Calculated properties

Crystal, Space group, Case, Functional, Remark, Result
aqueous-phase ligand exchange equilibrium [Ru(H2O)6]³⁺ + C5H5N ⇄ [Ru(C5H5N)(H2O)5]³⁺ + H2O, -, "ligand, in any protonation state: pyridine", ωB97M-V/C-PCM//B3LYP-D4 with no outer waters, the same calculation in ωB97M-V/SMD missed its lab check, log10 of the association constant at 25 °C 11.3
the reaction SiBr3N(CH3)2* → SiBr2N(CH3)2* + Br* on Si-terminated TiSi(210) (axes b < c < a), -, -, harmonic transition-state theory on RPBE//rev-vdW-DF2, "the saddle is mainly another motion than the bond's breaking; the reactant is unbound in this method, so this means little", log10 of the forward rate coefficient in s⁻¹ at 200 °C 4.8; log10 of the forward rate coefficient in s⁻¹ at 300 °C 5.9; log10 of the forward rate coefficient in s⁻¹ at 400 °C 6.7
YF3 surface with (010) orientation, -, "reaction YCl2* + F* + SiCl4(g) → YCl3* + SiFCl3(g) at a top Y atom (originally bonded to 8 F), cell area 1.66 nm²", r2SCAN+rVV10, not checked against measurements, reaction energy of the ligand's uptake -0.40 eV
a-InGaZnO (In:Ga:Zn = 2:1:3), -, "Zn atom (bonded to 4 O at 1.84 to 2.08 Å), defect-free quenched configuration #2", r2SCAN with semicore states, such values missed their lab check; a learned potential made the glass, nuclear quadrupole coupling constant C_Q of ⁶⁷Zn -26.5 MHz
reaction MeCpH* → (MeCp)* + H* on Ir(211), -, MeCpH: 1-methylcyclopentadiene, rev-vdW-DF2, not checked against measurements, ΔE of reaction with adsorbates at infinite separation -0.31 eV
wurtzite ZnO, P63mc, "N on O's site next to interstitial Zn, charge +2, spin 1/2, about C1 symmetry, nucleus: Zn with 4 O at 1.92 to 2.26 Å, 1 N at 2.11 Å and 5 Zn at 2.48 to 2.65 Å, part of the defect, 2.11 Å from the atom with the most spin", PBEsol on HSE06 geometries, -, local spin population from Voronoi analysis 0.003 electrons
amorphous Si3N4 with 4.3 NH2 and 4.3 NH per nm², -, "reaction N-H* + Hf(OtBu)4 → N-Hf(OtBu)3* + tBuOH (Hf(OtBu)4 = tetrakis(tert-butoxo)hafnium) at a full inhibitor layer of acetylacetone (enol) (bound by Hacac + NH2* → C5H7O2* + NH3; 3.4 per nm²), 1.16 nm² cell, gas at 10 Pa", transition-state theory on r2SCAN+rVV10, "not checked against measurements; crowded by its periodic images; from a constrained structure, not a true saddle; its edge-sharing tetrahedra may be unusually reactive; one patch of a glass that a learned potential made; other bonds change too; the final products' energy is unknown; the slab has a lower form; with estimated vibrations", "log₁₀ of the net reaction rate per surface site (s⁻¹) at 150 °C, side reactions ignored -89.4; log₁₀ of the net reaction rate per surface site (s⁻¹) at 250 °C, side reactions ignored -73.7; log₁₀ of the net reaction rate per surface site (s⁻¹) at 350 °C, side reactions ignored -63.0"
cubic CoSi2, #225, "isolated [110] wire in vacuum, 1.01 nm in diameter,, wire stoichiometry Co8Si16, 24 atoms in the 1D unit cell, temperature 300 K, axial current flow", PBEsol on rescaled r2SCAN geometries, "not checked against measurements; the k-mesh may miscount a channel; run without spin, though it may be magnetic", ballistic Landauer conductance at μ − EF = -0.2 eV 6.72 G₀; ballistic Landauer conductance at μ − EF = -0.1 eV 5.71 G₀; ballistic Landauer conductance at μ − EF = +0.1 eV 5.95 G₀; ballistic Landauer conductance at μ − EF = +0.2 eV 5.60 G₀
"GaN(0001), with H on three in four of the top Ga atoms", -, "band of the bend of GaH bonded to three N (9 modes per cell), 1.0 nm² cell", r2SCAN+rVV10, the slab has an unscreened polarization field, lower end of the band's harmonic frequency range 544 cm-1; max. harmonic freq. in the band 576 cm-1
reaction Hf(cyclo[CCHCHCHCH])* → Hf* + cyclo[CCHCHCHCH]* on Si-terminated HfSi(210) (axes b < c < a), -, -, RPBE//rev-vdW-DF2, -, "forward barrier Ea,fwd, referenced to the adsorbed reactant 2.56 eV"
substrate-free 1L-SnO with one adsorbed O atom, -, -, dielectric-dependent range-separated hybrid r2SCAN, one charge is never the lowest in HSE06 (negative U); such values missed their lab check, (0/1−) level relative to the valence band maximum 3.61 eV; (0/1−) level's depth below the conduction band minimum 2.01 eV; (0/-1) transition level referenced to vacuum -3.44 eV; (1−/2−) level relative to the valence band maximum 3.13 eV; (1−/2−) level's depth below the conduction band minimum 2.49 eV; (-1/-2) transition level referenced to vacuum -3.92 eV
gaseous Zr(OiPr)3⁻, -, "singlet, anion of: triisopropoxozirconium", ωB97X-D3(BJ), -, Hirshfeld atomic charge of Zr 0.14 e; Hirshfeld charge on each isopropoxo ligand -0.38 e